At the r2SCAN+rVV10 level, an unsupported (001) nanosheet comprising 6 cationic layers of orthorhombic Pca21-ZrO2 (polar direction c, 1×2 lateral cell, positive face capped with 2 OH⁻ and negative face with 2 H⁺, 1 Zn atoms on the Zr sublattice and 1 vacant O site per 53 Å² cell, dopants confined to the outermost cation layer of the negative-polarity face) (remark: not checked against measurements; sensitive to the arrangement of H) shows a doping-induced change in the vacuum level difference (positive polar surface minus negative polar surface) of -0.91 eV. According to r2SCAN on r2SCAN+rVV10 geometries, an unsupported (001) nanosheet comprising 6 cationic layers of orthorhombic Pca21-Hf0.5Zr0.5O2 (P along c, Hf/Zr alternating planes, 1×2, +P face capped with 2 OH⁻ and −P face with 2 H⁺, 2×Ga_Hf and 1×V_O per 53 Å² cell, dopants in the topmost cation layer at the OH⁻-capped +P face) (remark: not checked against measurements; sensitive to the arrangement of H) has a doping-induced change in the vacuum level difference (positive polar surface minus negative polar surface) of 0.10 eV. According to PBEsol on r2SCAN+rVV10 geometries, an unsupported (001) nanosheet comprising 6 cationic layers of orthorhombic Pca21-ZrO2 (polar axis ∥ c, 1×2 cell (53 Å²), per cell: 2 OH⁻ added on the (+) face, as many H⁺ on the (−) face, 2 mid-film Zr replaced by Nd, 1 O vacancy) (remark: not checked against measurements; includes a rearrangement of a face; sensitive to the arrangement of H; its sign can depend on which middle layer the dopants took) has a doping-induced change in the vacuum level difference (positive polar surface minus negative polar surface) of -1.35 eV. At the r2SCAN on r2SCAN+rVV10 geometries level, a free-standing (101) film of 6 cation layers cut from tetragonal (P42/nmc) Hf0.5Zr0.5O2 (indexed on a 3.6 × 3.6 × 5.2 Å cell, Hf and Zr in alternate planes, with 2 H2O taken up on each face, doped with 1 La for Hf and 1 interstitial H per 45 Å² cell, dopants in the middle layers) (remark: not checked against measurements; sensitive to the arrangement of H; its sign can depend on which middle layer the dopants took) shows a vacuum-level step of the doped film minus that of the undoped film (each as the originally higher-level face minus the other) of 0.71 eV.